Calculated properties

With PBE, we obtain for the L21 LuAu₂In(110) surface (4.9 Å thin film) a mean distance to the nearest neighbour of 2.925 Å, a distance between the film's outermost nuclei of 3.254 Å and a shortest distance between two atoms of 2.859 Å.
Calculations on the polar orthorhombic ZrO₂(100) surface (7.8 Å thin film) with r2SCAN yield an ionization energy of 7.65 eV.
With r2SCAN, we obtain for Ti₂NbCo₄Al₅ (Pm, No. 6) a computed band gap of 0.00 eV.
With PBE, we obtain for the HfGeO₄(100) surface (Cmmm, No. 65) (9.8 Å thin film) an electron affinity of 7.06 eV.
Calculations on the InGa₂Al₂P₅(11-20) surface (R3m, No. 160) (7.8 Å thin film) with PBEsol yield an electron affinity of 4.27 eV.
With PBE+D3(BJ), we obtain for a two-dimensional crystal of Ga₈Se₇S (Cm, No. 8) (2 ML) (remark: doubtful) an ionization energy of 5.58 eV.
Calculations on La₂AlGaO₆ (R-3, No. 148) with PBE yield a density of 6.689 g/cm³, a mean distance to the nearest neighbour of 2.038 Å, a lattice constant a of 5.508 Å, a lattice constant c of 13.33 Å, a mean distance from Al to its 6 nearest neighbours of 1.926 Å and a mean distance from Ga to its 6 nearest neighbours of 2.003 Å.
Calculations on RbKSn8P6O24 (R3) with LAK yield a volume of 17.7 Å³/atom.
Calculations on a two-dimensional crystal of BiSbTe₃ (P2₁/m, No. 11) (2 ML) with LDA yield a computed band gap of 0.40 eV.
Calculations on the CdHgZnTe₃(11-20) surface (P3m1, No. 156) (9.0 Å thin film) with PBE+D3(BJ) yield an electron affinity of 3.87 eV.
Calculations on the Sr₂Ag₂AsPb(11-20) surface (P-6m2, No. 187) (4.7 Å thin film) with PBE yield a mean distance to the nearest neighbour of 2.887 Å, a distance between the film's outermost nuclei of 3.176 Å and a shortest distance between two atoms of 2.608 Å.
With PBEsol, we obtain for the (100) surface of TiGeO4 (Imm2) (7.4 Å film) an ionization energy of 7.95 eV.
With PBEsol, we obtain for Si(Sb) in Al₃As₂Sb (P3m1, No. 156) (site fraction 1/4) a computed widest gap near the Fermi level of 0.409 eV and a computed gap between filled and empty levels of 0.000 eV.
With r2SCAN, we obtain for a neutral B interstitial in Zr2InC MAX phase (P63/mmc) (32-atom cell) a largest shift of a host atom of 0.146 Å.
Calculations on In₂Ga₂AlAs₅ (Cm, No. 8) with PBEsol yield a lattice constant a of 7.142 Å, a lattice constant b of 4.126 Å and a lattice constant c of 17.06 Å.
With rev-vdW-DF2, we obtain for TaNbC (P3m1, No. 156) a density of states within about 0.2 eV of the Fermi level of 0.285 states/eV per atom.